Compound  Symmetry  System  Method  Result
CoCuAl  P21/m  (100) slab, t_film = 15.4 Å  r2SCAN+rVV10  density of states within about 0.2 eV of the Fermi level 0.453 states/eV per atom; spin polarisation near the Fermi level -32.64 %; largest spin moment on one atom 1.794 μB
CoCuAl5  R3m  (11-20) slab, t_film = 4.2 Å  optPBE-vdW  density of states within about 0.2 eV of the Fermi level 0.531 states/eV per atom; largest spin moment on one atom 1.380 μB
ZrTiC  C2/m  (001) slab, t_film = 10.8 Å  vdW-DF-cx  density of states within about 0.2 eV of the Fermi level 0.939 states/eV per atom
Nb8Au  I4/mmm  (100) slab, t_film = 9.7 Å  DFT (PBEsol)  density of states within about 0.2 eV of the Fermi level 1.226 states/eV per atom
NbRhNi  Amm2  (100) slab, t_film = 13.5 Å  MS0  density of states within about 0.2 eV of the Fermi level 0.640 states/eV per atom
BaRh2Zn  R-3m  (11-20) surface, 6.6 Å film  hybrid DFT (HSE06)  density of states within about 0.2 eV of the Fermi level 0.327 states/eV per atom
Hf2AlSi2  Immm  (100) slab, t_film = 7.7 Å  r2SCAN+rVV10+SOC  density of states within about 0.2 eV of the Fermi level 0.529 states/eV per atom
RhCu4Zn5  P4/mmm  (101) slab, t_film = 8.7 Å  r2SCAN+SOC  density of states within about 0.2 eV of the Fermi level 0.352 states/eV per atom
CaVB4  P6/mmm  -  vdW-DF-cx  density of states within about 0.2 eV of the Fermi level 0.388 states/eV per atom
NbCuAl  I4mm  (100) surface, 7.2 Å film  BEEF-vdW  density of states within about 0.2 eV of the Fermi level 0.699 states/eV per atom
NbGeAs  P4/nmm  (100) surface, 7.1 Å film  hybrid DFT (HSE06)  density of states within about 0.2 eV of the Fermi level 0.401 states/eV per atom
Sr2Pd2Bi3  C2/m  -  WC  density of states within about 0.2 eV of the Fermi level 0.494 states/eV per atom
LaNiAl4Ge2  R-3m  (10-10) surface, 4.7 Å film  hybrid DFT (HSE06)  density of states within about 0.2 eV of the Fermi level 0.372 states/eV per atom
Ti3NbRu4  P4/mmm  -  hybrid DFT (HSE06)  density of states within about 0.2 eV of the Fermi level 0.275 states/eV per atom
Hf2MnRh  Fm-3m  (110) slab, t_film = 4.5 Å  DFT (r2SCAN)  density of states within about 0.2 eV of the Fermi level 1.053 states/eV per atom; spin polarisation near the Fermi level -49.94 %; largest spin moment on one atom 3.095 μB
LaIr2GeP  P4/nmm  (100) surface, 8.3 Å film  r2SCAN+SOC  density of states within about 0.2 eV of the Fermi level 0.563 states/eV per atom
Ag4Al3  Cm  -  DFT (PBEsol)  density of states within about 0.2 eV of the Fermi level 0.315 states/eV per atom
YIrSn  Pnma  (001) surface, 11.9 Å film  HSE12s  density of states within about 0.2 eV of the Fermi level 0.536 states/eV per atom
HfNb2C3  P-3m1  -  MS-PBEl  density of states within about 0.2 eV of the Fermi level 0.268 states/eV per atom
Hf2V2C3  C2/m  -  DFT (r2SCAN)  density of states within about 0.2 eV of the Fermi level 0.379 states/eV per atom
LaPdZnGe2  I-4m2  (100) slab, t_film = 8.4 Å  DFT (PBEsol)  density of states within about 0.2 eV of the Fermi level 0.494 states/eV per atom
WMo2Si6  Fmmm  (001) surface, 20.3 Å film  DFT (PBEsol)  density of states within about 0.2 eV of the Fermi level 0.276 states/eV per atom
Pd2Ni  I4/mmm  -  PBEsol+SOC  density of states within about 0.2 eV of the Fermi level 1.535 states/eV per atom; largest spin moment on one atom 0.868 μB; largest orbital moment on one atom, in size 0.082 μB
MgHf4Zr5  P4/mmm  (101) slab, t_film = 9.3 Å  DFT (r2SCAN)  density of states within about 0.2 eV of the Fermi level 1.285 states/eV per atom
BaLaTe2  R-3m  (10-10) slab, t_film = 4.0 Å  DFT (r2SCAN)  density of states within about 0.2 eV of the Fermi level 0.805 states/eV per atom
Sc3Pd2In3  P-62m  (10-10) slab, t_film = 12.8 Å  DFT (r2SCAN)  density of states within about 0.2 eV of the Fermi level 0.726 states/eV per atom
YRh2GaSi  P4/nmm  (100) surface, 4.1 Å film  r2SCAN+SOC  density of states within about 0.2 eV of the Fermi level 0.410 states/eV per atom
Mo5Ag  C2/m  (110) surface, 7.7 Å film  hybrid DFT (HSE06)  density of states within about 0.2 eV of the Fermi level 0.639 states/eV per atom
Au2CuSn3  C2/m  (100) slab, t_film = 19.5 Å  DFT (r2SCAN)  density of states within about 0.2 eV of the Fermi level 0.363 states/eV per atom
TaFe4Al3  P4/mmm  (110) surface, 6.2 Å film  DFT (r2SCAN)  density of states within about 0.2 eV of the Fermi level 0.735 states/eV per atom; spin polarisation near the Fermi level -33.27 %; largest spin moment on one atom 2.772 μB
KAgF5  -  (100) film, about 13 Å thick (on the ordered crystal's own axes), with Br for the outermost F  vdW-DF3-opt1  density of states within about 0.2 eV of the Fermi level 0.375 states/eV per atom
Nb2IrPd  -  (110) film, about 8 Å thick  hybrid DFT (HSE06)  density of states within about 0.2 eV of the Fermi level 0.602 states/eV per atom